{"formula": "amorphous Ga-Zn-O with Ga:Zn = 1:5", "case": "Zn atom (bonded to 4 O; 3.43 Å from the defect) at an O vacancy holding one H (charge -1; as H on metal; the missing O was bonded to 1 Ga and 3 Zn; nearest metals Zn at 1.6 Å, Zn at 2.2 Å, Zn at 2.2 Å, Ga at 2.3 Å and Zn at 3.3 Å)", "xc": "r2SCAN", "remark": "such values missed their lab check; a learned potential made the glass; it may ionize in a larger cell; metals trap two of the electrons, and in HSE06 such forms are almost never as stable as charge +1", "electric quadrupole interaction constant C_Q(⁶⁷Zn) [MHz]": 9.7, "EFG tensor asymmetry": 0.30}
{"formula": "amorphous phase of In-Ga-Zn-O with 2:3:1 cation stoichiometry", "case": "O atom (bonded to 1 In and 3 Ga; 3.88 Å from the defect) at an O vacancy (charge 0; the missing O was bonded to 1 In and 2 Ga; nearest metals Ga at 1.6 Å, In at 1.7 Å, Ga at 2.2 Å, Zn at 2.9 Å and In at 3.1 Å)", "xc": "r2SCAN", "remark": "not checked against measurements; a learned potential made the glass; with the core hole its sign may differ", "O 1s XPS binding energy shift (initial-state approximation) referenced to the mean of all O sites in the defect-free film [eV]": 0.29, "initial-state O 1s core-level binding energy shift relative to the same atom in the defect-free structure [eV]": 0.32}
{"formula": "fluorinated rutile SnO2(110), with 9.3 F per nm²", "case": "reaction Sn* + 4 F* + 3 HI(g) → Sn vacancy + SnFI3(g) + 3 HF(g) at a top Sn atom (originally bonded to 5 O and 1 F), 1.29 nm² cell", "xc": "HSE06-D3(BJ)//r2SCAN+rVV10", "remark": "r2SCAN+rVV10 missed its lab check on which materials etch; sensitive to the slab's thickness", "total reaction energy per atom removed [eV]": 3.36}
{"formula": "IrSi", "sg": "Pnma", "case": "V_Ir–F complex, F next to 1 Si and 1 Ir, including the vacancy's formation, F taken from F2 gas, removed Ir referred to the pure element", "xc": "PBEsol on rescaled r2SCAN geometries", "remark": "not checked against measurements", "energy of solution ΔE_sol (ZPE not included) [eV]": 0.14, "energy of solution corrected for zero-point vibrations using r2SCAN frequencies [eV]": 0.18}
{"formula": "freestanding (110)-oriented film of rocksalt ZnO (Fm-3m, 10 cation layers thick)", "case": "2×2 cell, with 3 H2O taken up on each face per 51 Å² cell", "xc": "r2SCAN+rVV10", "remark": "this method missed its lab check", "E_surf (mean of both faces, relative to the crystal and free H2O at 0 K) [J/m2]": 0.1, "adsorption energy per H₂O relative to the bare film (negative if favorable) [eV]": -2.017}
{"formula": "bare Al(111)", "case": "surface Al atom (bonded to 9 Al, and to Si of the adsorbate; 0.2 Å above the adsorbate-free surface's top heavy atom) beside reacted Si2Cl6 (split into Cl5Si2 (on Al) and Cl (on Al)), coverage 0.91 per nm²", "xc": "PBEsol ΔSCF on r2SCAN+rVV10 geometries", "remark": "its lab check passed, but had no case like this; other products may be lower", "Al 2p3/2 core-level binding energy relative to E_F (calibrated against one experimental peak) [eV]": 72.63, "binding energy offset of the aluminum 2p3/2 photoemission peak from the substrate's own peak [eV]": -0.02}
{"formula": "beta-Ga2O3", "sg": "C2/m", "case": "interstitial Li, charge +1, Cs symmetry, local vibrational mode: the only one, mainly a stretch of O-Li", "xc": "HSE06 at r2SCAN's lattice", "remark": "its lab check passed, but had no case like this", "vibrational frequency in the harmonic approximation [1/cm]": 859}
{"formula": "amorphous phase of In-Ga-Zn-O with 2:1:2 cation stoichiometry", "case": "O atom (bonded to 2 In and 1 Ga; 3.59 Å from the defect) at interstitial H (charge -1; as a hydroxyl; nearest metals Ga at 2.3 Å, Ga at 2.5 Å, Ga at 2.6 Å, Zn at 2.6 Å and In at 2.6 Å)", "xc": "HSE06 on r2SCAN geometries", "remark": "such values missed their lab check; a learned potential made the glass; metals trap two of the electrons, and in HSE06 such forms are almost never as stable as charge +1; includes a lasting rearrangement of the glass", "¹⁷O NMR quadrupolar coupling parameter C_Q [MHz]": 6.21}
{"formula": "amorphous In-Ga-O with In:Ga = 2:1", "case": "O atom (neighbours Ga at 1.98 Å (which has 5 O), In at 2.11 Å (6 O), In at 2.16 Å (6 O), In at 2.19 Å (6 O)), defect-free, quenched sample 5, 1 eV broadening, energy scale calibrated to ZnO's measured peak", "xc": "LAK with a full core hole on r2SCAN geometries", "remark": "not checked against measurements; a learned potential made the glass", "O K-edge absorption cross section at the 1st of 3 peaks [Mb]": 1.26, "O K-edge absorption cross section at the 2nd of 3 peaks [Mb]": 0.76, "O K-edge absorption cross section at the 3rd of 3 peaks [Mb]": 0.71}
{"formula": "4H-SiC", "sg": "P6₃mc", "case": "complex of Ga at the Si position and Ga at the Si position, 4H polytype, charge 0, on the Si site with 4 C at 1.89 to 1.90 Å, atom: C with 3 Si at 1.85 to 1.86 Å and 1 Ga at 1.98 Å, 2.0 Å from the defect", "xc": "r2SCAN ΔSCF", "remark": "such values missed their lab check; the ground state's spin is unsure", "initial-state contribution to the C 1s core-level shift relative to the same site in the perfect crystal [eV]": -0.32}
{"formula": "corundum (Al₂O₃)", "case": "complex of interstitial H and Zn at the Al position, net spin 0 μB at charge 0 and 1 μB at charge -1, in a metastable form at charge -1", "xc": "HSE06", "remark": "one charge is never the lowest (negative U)", "mass-weighted displacement ΔQ between charge states 0 and -1 [amu^½ Å]": 2.71, "largest single-atom relaxation between charge states 0 and -1 [Å]": 1.07}
{"formula": "C", "sg": "Fd-3m", "case": "Na on C's site, net spin 0 μB at charge +1 and 1 μB at charge 0, in a metastable form at charge 0", "xc": "DD-r2SCAN", "remark": "the spin is unsure; may be a broken-symmetry spin state", "mass-weighted displacement ΔQ between charge states +1 and 0 [amu^½ Å]": 1.53, "largest single-atom relaxation between charge states +1 and 0 [Å]": 0.27}
{"formula": "the reaction SiCl3OH* → SiCl3* + OH* on Si-terminated Mo3Si(110) precovered with 11.8 O per nm²", "case": "1.35 nm² cell", "xc": "optB88-vdW//rev-vdW-DF2", "remark": "the same calculation in rev-vdW-DF2 missed its lab check on clean surfaces' barriers; the surface itself rearranges; it may split as it lands; the layer has a lower arrangement that the search missed; only an estimate, as no saddle converged", "activation energy from the adsorbed reactant [eV]": 1.96}
{"formula": "O vacancy in the near-interface region of amorphous Al₂O₃ on a single WSe₂ layer", "case": "1.7 Å into the amorphous Al2O3 from interface 1, at a site bonded to 3 Al", "xc": "HSE06+D3(BJ)", "remark": "one site in one model; one charge is only metastable; this method missed its lab check", "thermodynamic charge transition level ε(+1/0) relative to the valence band maximum of monolayer WSe₂ [eV]": -0.08, "thermodynamic (+1/0) charge-state transition level below the CB minimum of single-layer WSe₂ [eV]": 1.83, "E(+1/0) − E_V, with E_V of amorphous Al₂O₃ [eV]": 2.31, "trap level (+1/0) below E_C of a-Al₂O₃ [eV]": 3.13}
{"formula": "amorphous In-Ga-Zn oxide (In:Ga:Zn = 3:1:1)", "case": "42 In atoms, defect-free, quenched sample 6", "xc": "r2SCAN", "remark": "not checked against measurements; a learned potential made the glass", "mean In 1s core-level binding-energy shift in the initial-state approximation for the 18 sites bonded to 5 O, with respect to the mean of all In sites [eV]": 0.12, "mean In 1s core-level binding-energy shift in the initial-state approximation for the 23 sites bonded to 6 O, with respect to the mean of all In sites [eV]": -0.09}
{"formula": "Cl diffusion along the (112̄2)[11̄00] symmetric tilt grain boundary in hcp Ru", "xc": "r2SCAN", "remark": "this method missed its lab check", "[11̄00] diffusion activation energy, migration plus any defect formation [eV]": 3.66, "[112̄3̄] diffusion activation energy, migration plus any defect formation [eV]": 2.97, "activation energy difference relative to bulk diffusion, along the easiest direction [eV]": -1.04, "ΔQ + E_seg for the direction of lowest activation energy, with ΔQ = Q_gb − Q_bulk [eV]": -1.94}